Relaxed structures from a DFT study of the aqueous cleavage of the Si-O bond of Si(OH)2F-OSi(OH)3 (a cluster model of SiO2) by HF; 6 further explicit waters

They can include metastable forms and fragments. Learned potentials proposed many of the starting structures.

The reactants' complex (2 F, 18 H, 12 O and 2 Si atoms, singlet), relaxed in B3LYP-D4 in a continuum of water:
34
pbc="F F F"
O -0.052 -1.674 0.536
Si 0.448 -0.646 1.701
O -0.296 -0.934 3.139
O 2.052 -0.791 1.885
O 0.039 0.883 1.335
Si -0.911 2.042 0.73
O -0.752 2.223 -0.868
O -2.451 1.84 1.172
F -0.339 3.418 1.338
F -1.673 0.416 -2.415
O 0.551 -0.178 -3.191
O 1.507 -2.047 -1.651
O -2.787 0.349 3.358
O -2.399 -1.292 -0.558
O 3.197 -0.188 -0.493
O 1.817 1.723 -2.009
H -0.977 -1.552 0.15
H -0.261 -1.823 3.524
H 2.599 -0.58 1.084
H -1.165 1.541 -1.485
H -2.634 1.318 2.005
H -0.438 0.029 -2.888
H 0.872 -0.985 -2.668
H 1.104 0.603 -2.811
H 1.615 -2.97 -1.925
H 0.929 -2.049 -0.845
H -1.936 -0.137 3.418
H -2.837 0.876 4.171
H -2.195 -0.648 -1.286
H -2.995 -0.817 0.042
H 4.159 -0.24 -0.605
H 2.82 -0.938 -1.009
H 1.041 2.044 -1.502
H 2.347 1.183 -1.378

The products' complex (2 F, 18 H, 12 O and 2 Si atoms, singlet), relaxed in B3LYP-D4 in a continuum of water:
34
pbc="F F F"
O -1.213 0.09 -1.639
Si 0.193 0.64 -2.296
O 1.057 -0.655 -2.758
O -0.076 1.613 -3.585
O 0.981 1.632 -1.263
Si -1.587 -1.753 1.511
O -1.751 -0.231 1.973
O -1.372 -1.997 -0.066
F -0.389 -2.475 2.298
F -2.889 -2.565 1.968
O 0.997 -2.864 -1.198
O -2.581 1.672 -0.041
O -0.579 3.563 0.012
O 2.159 0.665 0.914
O 2.386 -2.001 1.022
O 0.196 1.272 2.687
H -1.775 0.738 -1.108
H 1.052 -1.485 -2.214
H -0.616 1.272 -4.313
H -0.963 0.346 2.28
H -1.326 -1.212 -0.695
H 2.277 -0.326 0.939
H 1.072 -3.744 -1.598
H 0.097 -2.812 -0.807
H -1.95 2.427 0.053
H -2.436 1.12 0.753
H 0.039 2.977 -0.482
H -0.728 4.321 -0.572
H 1.446 1.239 -0.472
H 3.037 1.044 1.072
H 1.807 -2.285 1.746
H 1.963 -2.375 0.213
H 0.963 1.08 2.087
H 0.51 1.068 3.581

An intermediate (2 F, 18 H, 12 O and 2 Si atoms, singlet), relaxed in B3LYP-D4 in a continuum of water:
34
pbc="F F F"
O -2.137 0.469 1.572
Si -1.122 1.249 0.555
O 0.147 1.852 1.402
O -1.901 2.542 -0.087
O -0.541 0.233 -0.559
Si -0.988 -0.67 -1.873
O -0.483 -0.107 -3.372
O -1.813 -2.099 -1.54
F 0.475 -1.573 -1.797
F -2.494 0.167 -2.049
O 0.679 0.302 3.594
O -1.57 -2.241 1.256
O 1.678 1.655 -2.771
O 0.864 -1.814 2.146
O 2.343 1.586 -0.121
O 2.267 -1.16 0.163
H -2.037 -0.51 1.601
H 1.006 1.859 0.899
H -2.62 2.346 -0.708
H -1.14 0.452 -3.812
H -2.774 -2.006 -1.61
H 1.662 -1.336 -0.593
H 1.525 0.543 4.003
H 0.522 0.975 2.887
H -1.659 -2.355 0.279
H -2.053 -2.977 1.663
H 1.376 2.534 -3.048
H 0.947 1.048 -3.024
H 0.795 -0.996 2.763
H -0.064 -2.016 1.798
H 2.108 1.657 -1.084
H 3.151 2.108 0
H 1.46 -1.533 1.326
H 2.389 -0.18 0.142

An intermediate (2 F, 18 H, 12 O and 2 Si atoms, singlet), relaxed in B3LYP-D4 in a continuum of water:
34
pbc="F F F"
O -2.511 1.123 -0.621
Si -0.944 0.762 -0.835
O -0.669 -0.804 -1.197
O -0.33 1.721 -1.984
O -0.223 1.103 0.639
Si -0.789 1.403 2.5
O -0.218 -0.137 2.763
O -2.315 1.724 2.015
F 0.322 2.591 2.466
F -1.135 1.684 4.112
O 0.009 -2.168 0.992
O 2.619 -1.738 0.305
O 1.905 -1.343 -2.381
O 2.288 0.974 0.441
O -4.422 -0.6 -1.177
O 2.312 1.331 -2.322
H -3.226 0.455 -0.841
H -0.505 -1.415 -0.426
H 0.64 1.654 -2.194
H -0.264 -0.423 3.689
H -2.549 1.593 1.07
H 2.505 0.008 0.46
H -0.119 -1.489 1.702
H -0.427 -2.977 1.299
H 3.291 -2.264 0.763
H 1.743 -2.055 0.633
H 0.959 -1.232 -2.155
H 2.306 -1.584 -1.518
H 0.828 1.066 0.591
H 2.487 1.251 -0.481
H -4.309 -1.433 -0.691
H -4.415 -0.86 -2.112
H 2.859 1.728 -3.016
H 2.298 0.35 -2.487

The reactants' complex (2 F, 18 H, 12 O and 2 Si atoms, singlet), relaxed in B3LYP-D4 in a continuum of water:
34
pbc="F F F"
O 0.107 -1.559 0.661
Si 0.931 -0.538 1.642
O 0.665 -0.822 3.224
O 2.523 -0.739 1.402
O 0.489 1.001 1.285
Si -0.696 2.048 0.954
O -0.84 2.357 -0.619
O -2.132 1.54 1.523
F -0.303 3.41 1.721
F -2.517 -0.478 -2.505
O -0.264 -0.497 -3.276
O 1.17 -2.213 -1.758
O 1.141 1.6 -2.227
O -2.443 -1.001 0.162
O 2.955 -0.217 -1.235
O -1.784 0.289 3.91
H -0.865 -1.382 0.478
H -0.189 -0.487 3.585
H 2.837 -0.557 0.48
H -0.085 2.112 -1.223
H -2.128 1.146 2.434
H -1.517 -0.477 -2.844
H 0.225 -1.216 -2.795
H 0.2 0.333 -2.998
H 1.309 -3.161 -1.903
H 0.771 -2.116 -0.858
H 1.873 1.053 -1.846
H 1.563 2.275 -2.78
H -2.581 -0.139 0.6
H -2.516 -0.811 -0.799
H 3.84 -0.239 -1.63
H 2.484 -1.02 -1.568
H -1.755 0.874 4.685
H -2.468 -0.369 4.118
